DFT results

Q: What does r2SCAN+SOC give for Pd replacing Ir in tetragonal CaNb2Ir2 (space group I4/mmm) (1/10 substitution)?
A: The density of states within about 0.4 eV of the Fermi level is 0.529 states/eV per atom.

Task: estimate the PBEsol result for a neutral native Ca interstitial in tetragonal CaIn2Ga2 (space group I4/mmm) (25 atoms per supercell).
Answer: density of states within about 0.4 eV of the Fermi level 0.404 states/eV per atom

Q: What does HSE06 give for Co substituting for Pt (site 2 of 3) in PtNiAl3 (space group P3m1) (1 in 12)?
A: The density of states within about 0.4 eV of the Fermi level is 0.191 states/eV per atom.

Q: What does PBEsol give for a neutral Ni-on-Co antisite in tetragonal CoPdNi2 (space group I-4m2) (32 atoms per supercell)?
A: The density of states within about 0.4 eV of the Fermi level is 1.333 states/eV per atom, the spin polarisation near the Fermi level is -63.11 %, the net spin moment of the cell is 25.91 μB and the largest spin moment on one atom is 1.870 μB.

Task: estimate the AM05 result for hexagonal Nb3Te4 (space group P63/m).
Answer: density of states within about 0.4 eV of the Fermi level 0.480 states/eV per atom

Q: What does r2SCAN give for a neutral Cu monovacancy in monoclinic Pd3Au4Cu (space group C2/m) (32 atoms per supercell) (remark: doubtful: the average over energy may be far from the value at the Fermi level itself, and can even change the other way)?
A: The density of states within about 0.4 eV of the Fermi level is 0.523 states/eV per atom.

Q: What does EV93 give for In replacing Zn (site 1 of 3) in tetragonal Ca2PdZn4Si3 (space group P-4m2) (1/12 substitution)?
A: The density of states within about 0.4 eV of the Fermi level is 0.304 states/eV per atom.

Task: estimate the r2SCAN result for Co replacing Mn (next to 10 Ir and 2 Mn) in orthorhombic Mn3Ir5 (space group Cmmm) (1/12 substitution).
Answer: density of states within about 0.4 eV of the Fermi level 0.930 states/eV per atom, spin polarisation near the Fermi level 40.15 %, net spin moment of the cell 36.53 μB and largest spin moment on one atom 3.649 μB

Q: What does HSE06 give for a neutral Ga-on-Ru antisite in Mg2RuGa3 (space group R-3m) (24-atom cell)?
A: The density of states within about 0.4 eV of the Fermi level is 0.252 states/eV per atom.

Task: estimate the PBEsol result for a neutral Co monovacancy in tetragonal Ti3MoCo2Cu2 (space group P4mm) (32 atoms per supercell).
Answer: density of states within about 0.4 eV of the Fermi level 0.748 states/eV per atom

Q: What does LDA give for tetragonal La4Cu3Bi8 (space group P-4m2)?
A: The density of states within about 0.4 eV of the Fermi level is 0.384 states/eV per atom.

Task: estimate the PBEsol result for monoclinic Ta2W3Si10 (space group C2/m).
Answer: density of states within about 0.4 eV of the Fermi level 0.233 states/eV per atom